Calculated properties

At the PBEsol level, HfCo6Ge6 (space group P6/mmm) (+2% strain along [11-20], no Poisson relaxation) shows an average nearest-neighbor distance of 2.428 angstrom, a shortest Ge–X distance (X in the first shell) of 2.394 angstrom and a longest Ge bond length in the first coordination shell of 2.632 angstrom. According to PBE, nickel monosilicide (space group Pmmn) ((001) plane strained biaxially by +3.6%, remaining dimensions unchanged) has an average nearest-neighbor distance of 2.355 angstrom, a shortest Ni–X distance (X in the first shell) of 2.355 angstrom and a longest Ni bond length in the first coordination shell of 2.755 angstrom. According to PBEsol, TiPt3 (space group Pm-3m) (with the lattice vectors of TiCo3) has an average nearest-neighbor distance of 2.505 angstrom and an average nearest-neighbor distance at the 12-coordinate Pt site of 2.505 angstrom. According to r2SCAN+rVV10, 3R graphite (carbon) ((0001) plane strained biaxially by +2%, remaining dimensions unchanged) has an average nearest-neighbor distance of 1.447 angstrom, a shortest C–X distance (X in the first shell) of 1.447 angstrom and a longest C bond length in the first coordination shell of 1.447 angstrom. At the PBE level, HfZrNb3CN4 (space group Imm2) ((001) plane strained biaxially by -3%, remaining dimensions unchanged) shows an average nearest-neighbor distance of 2.166 angstrom, a shortest C–X distance (X in the first shell) of 2.165 angstrom and a longest C bond length in the first coordination shell of 2.233 angstrom. According to PBEsol, MgZn2Te3 (space group P-4m2) (shear strain of +4.5% between the [100] and [001] directions) has an average nearest-neighbor distance of 2.660 angstrom, a shortest Mg–X distance (X in the first shell) of 2.751 angstrom and a longest Mg bond length in the first coordination shell of 2.785 angstrom. At the PBE level, B1 tantalum monocarbide (+2% strain along [111], no Poisson relaxation) shows an average nearest-neighbor distance of 2.254 angstrom, a shortest Ta–X distance (X in the first shell) of 2.254 angstrom and a longest Ta bond length in the first coordination shell of 2.254 angstrom. According to PBEsol, Zr3Sn (space group Fm-3m) (with the lattice vectors of Ti3Sn) has an average nearest-neighbor distance of 2.822 angstrom and an average nearest-neighbor distance at the 8-coordinate Zr site of 2.822 angstrom. According to PBEsol, PdPt2 (space group P-3m1) (with the lattice vectors of PdNi2) has an average nearest-neighbor distance of 2.527 angstrom and an average nearest-neighbor distance at the 12-coordinate Pt site of 2.574 angstrom. At the PBEsol level, GaAlN2 (space group P3m1) (+2% uniaxial strain along [0001], other dimensions held) shows an average nearest-neighbor distance of 1.926 angstrom, a shortest Al–X distance (X in the first shell) of 1.915 angstrom and a longest Al bond length in the first coordination shell of 1.921 angstrom. At the PBE level, TiVC2 (space group R-3m) (shear strain of +1.12% between the [1-100] and [0001] directions) shows an average nearest-neighbor distance of 2.097 angstrom, a shortest Ti–X distance (X in the first shell) of 2.135 angstrom and a longest Ti bond length in the first coordination shell of 2.152 angstrom. According to PBE, Na2CuF4 (space group P21/c) (+3% uniaxial strain along [010], other dimensions held) has an average nearest-neighbor distance of 2.060 angstrom, a shortest Na–X distance (X in the first shell) of 2.335 angstrom and a longest Na bond length in the first coordination shell of 2.805 angstrom.